First-principles data

Rb₃La₂PaS₆ [C2/m] by r2SCAN+rVV10 -> formation energy from the elements -2.02 eV per atom
Sc₆CrRu₅ [Cmmm] by r²SCAN -> formation energy from the elements -0.50 eV per atom
Na₂LiTiF₆ [P2₁/c] by r2SCAN+U -> formation energy from the elements -3.34 eV per atom
Li2CaOsO6 [P21/c] by r²SCAN -> formation energy from the elements -1.84 eV per atom
MgZrCo₂ [P4/mmm] by r²SCAN -> formation energy from the elements -0.11 eV per atom
Rb₃Cu₂HgF₉ [C2] by r2SCAN+U -> formation energy from the elements -2.32 eV per atom
Au3Sb2 [C2/c] by r²SCAN -> formation energy from the elements 0.01 eV per atom
YZnGe₂ [I4/mmm] by r²SCAN -> formation energy from the elements -0.51 eV per atom